First-principles data

r²SCAN gives AlLa₄ in I4/m a PDOS(EF) of lanthanum 5d orbitals per eV per atom of La of 1.02, a PDOS(EF) of lanthanum 4f orbitals per eV per atom of La of 0.13 and a PDOS(EF) of aluminum 3p orbitals per eV per atom of Al of 0.32. r²SCAN gives WMo3 in Immm a PDOS(EF) of tungsten 5d orbitals per eV per atom of W of 0.34 and a PDOS(EF) of molybdenum 4d orbitals per eV per atom of Mo of 0.46.